| crystal | case | theory | remark | isotropic hyperfine coupling constant A_iso of the 69Ga nucleus with the most spin density, charge state -1 [MHz] |
|---|---|---|---|---|
| O vacancy close to the GaAs(110)/HfO2 interface | d = 0.0 Å from interface 1 on the GaAs side, upper GaAs (110) face contacting HfO2, 1×Ga + 1×Hf coordination | hybrid DFT (HSE06) | one site in one model; this method missed its lab check | -319.3 |
| Ga on As's site near the interface of Al2O3 on In0.5Ga0.5As(110) | 3.1 Å into the In0.5Ga0.5As from interface 1, the upper (110) face of In0.5Ga0.5As against Al2O3, at a site bonded to 2 Ga + 2 In | hybrid DFT (HSE06) | one site in one model; this method missed its lab check | -11.9 |